## BeAl₂SiN₄ in No. 121, Li substitutional on Be (Li_Be)
r2SCAN with HSE06 band edges results
remark: further charges may be stable
unpaired electrons (charge 0): 1
unpaired electrons (charge -1): 0.00